{"compound": "Pmc2_1 ScAlN2(110) [wurtzite (10-10)] with a Fm-3m YN(100) overlayer, coincidence cell 3", "method": "r2SCAN+rVV10", "separation work [J m⁻²]": 1.50, "shortest interfacial contact distance [Å]": 2.08, "potential step due to the interface dipole [eV]": -0.407}
{"compound": "I-4 ZnAl2Se4(100) on P63/mmc MoS2(0001)", "method": "r2SCAN+rVV10", "separation work [J m⁻²]": 0.166, "shortest interfacial contact distance [Å]": 3.40, "potential step due to the interface dipole [eV]": -0.117}
{"compound": "F-43m ZnTe(110) on C2/m As2Te3(001), fit 2", "method": "r2SCAN+rVV10", "separation work [J m⁻²]": 0.190, "shortest interfacial contact distance [Å]": 3.30, "potential step due to the interface dipole [eV]": -0.0970}
{"compound": "I-42d CaGeN2(001) with a Fm-3m Li2S(110) overlayer, coincidence cell 2", "method": "r2SCAN+rVV10", "separation work [J m⁻²]": 1.06, "shortest interfacial contact distance [Å]": 1.78, "potential step due to the interface dipole [eV]": 0.322}
{"compound": "Pnnm RuSb2(010) with a P6_3/mmc Ti(10-10) overlayer", "method": "r2SCAN+rVV10", "remark": "this method failed a lab check: work of separation", "separation work [J m⁻²]": 3.05}
{"compound": "P4_2/nmc HfO2(100) with a P6_3/mmc Ti(0001) overlayer, coincidence cell 4", "method": "r2SCAN+rVV10", "remark": "this method failed a lab check: work of separation", "separation work [J m⁻²]": 2.54}
{"compound": "P4/mmm MnPt(101) with a P6_3/mmc Ru(0001) overlayer", "method": "r2SCAN+rVV10", "separation work [J m⁻²]": 4.65, "shortest interfacial contact distance [Å]": 2.72, "contact potential difference [eV]": 0.0293}
{"compound": "P6_3/mmc Zr(10-11) with a Fm-3m YSb(100) overlayer", "method": "r2SCAN+rVV10", "separation work [J m⁻²]": 2.29, "shortest interfacial contact distance [Å]": 3.01, "contact potential difference [eV]": 0.205}